## adsorbate-free W (110) facet, surface W atom (bonded to H and 10 W; level with the adsorbate-free surface's top heavy atom; one of 2 alike) beside intact adsorbed HfCp(NMe2)3, adsorbate coverage of 0.88 per nm²
RPBE ΔSCF on r²SCAN+rVV10 geometries results
remark: its lab check passed, but had no case like this
tungsten 4f7/2 electron binding energy below the Fermi level after calibration against a single experimental peak: 31.11 eV
W 4f7/2 core-level shift with respect to the substrate line: -0.29 eV